Computed values

crystal, symmetry, method, remark, result
VRh₂, "Pnma, no. 62", r2SCAN, -, spectral reflectance R(λ) at 450 nm 66 %; spectral reflectance R(λ) at 550 nm 64 %; spectral reflectance R(λ) at 633 nm 64 %; spectral reflectance R(λ) at 650 nm 64 %
MgZr₂Ni₉, "P4/mmm, no. 123", r2SCAN, -, NN Mg–Ni separation 2.54 angstrom; NN Ni–Ni separation 2.54 angstrom; NN Zr–Ni separation 2.60 angstrom
ScHfZr₄Ge₄, "P4/m, no. 83", r2SCAN, -, bulk modulus 126 GPa
In₂GaTe₄, "I4̄2m, no. 121", r2SCAN+rVV10, -, heat of formation -0.3 eV/atom
Na₂PmAcTe₄, "P2/m, no. 10", r2SCAN+rVV10, 4f levels left out, energy above hull (E_hull) 9 meV atom⁻¹; density 5.60 g cm⁻³; ΔEf with SOC -1.588 eV/atom
CeGdSbI₂, "P3m1, no. 156", r2SCAN+rVV10, -, volume per atom 37 Å^3/atom
C₁₀H₁₀K₂O₈S₂, "P2₁/c, no. 14", r2SCAN+rVV10, -, electron effective mass along the b axis 0.94 m0; electron effective mass along the c axis 1.6 m0
Fr₂Ga₂Sb₂O₇, "P3̄m1, no. 164", r2SCAN, -, zz component of the Fr electric-field-gradient tensor in its principal axis system 11.3 ×10²¹ V/m²; asymmetry parameter of the electric field gradient at Fr 0.00; zz component of the Ga electric-field-gradient tensor in its principal axis system -2.16 ×10²¹ V/m²; asymmetry parameter of the electric field gradient at Ga 0.00; size of the Ga NMR quadrupolar coupling CQ 8.92 MHz; highest Ga NQR frequency 4.46 MHz
Rb3TlBe2F8, P-3m1, HSE06, -, theoretical Eg 6.3 eV
ScZr₉In₂, "P4/mmm, no. 123", r2SCAN, -, DOS(EF) 1.04 per eV per atom
Sc₂Ir₅Sb, "Pbam, no. 55", r2SCAN, -, unscreened Drude plasma frequency ħω_p 2.18 eV; smallest eigenvalue of the unscreened plasma frequency tensor 1.98 eV; lowest-energy plasmon 13.50 eV; solar-weighted absorptance of an optically thick sample 43 %; luminous transmittance of a 10 nm thick film 12 %; spectral width of the hyperbolic regime 0.00 eV
Sr₂HoCu₂GaO₇, "Ima2, no. 46", r2SCAN+U, -, number of electrons in occupied 4p states per Ga atom 0.8; Ga 4p-band center vs. VBM (occupied states) -3.28 eV; number of electrons in occupied 2p states per O atom 5.1; O 2p-band center vs. VBM (occupied states) -2.52 eV
Ca₃GaBi₃, "Pnma, no. 62", r2SCAN+rVV10, -, zz component of the Ga electric-field-gradient tensor in its principal axis system -0.94 ×10²¹ V/m²; asymmetry parameter of the electric field gradient at Ga 0.66; size of the Ga NMR quadrupolar coupling CQ 3.89 MHz; highest Ga NQR frequency 2.08 MHz
Zr₂Ni₂Sn, "P4₂/mnm, no. 136", r2SCAN, -, mean imaginary part of the interband dielectric function from 800 to 2500 nm 39
C26H20O4, P-1, r2SCAN+rVV10, -, number of electrons in occupied 2p states per C atom 2.8; C 2p-band center vs. VBM (occupied states) -4.56 eV; number of electrons in occupied 1s states per H atom 0.7; H 1s-band center vs. VBM (occupied states) -5.60 eV; number of electrons in occupied 2p states per O atom 4.3; O 2p-band center vs. VBM (occupied states) -5.25 eV
SrIn2UBr8, P-1, r2SCAN+U, -, fully spin-polarised energy range at the top of the valence band 0.01 eV; energy separation between the spin-up and spin-down conduction band minima 0.99 eV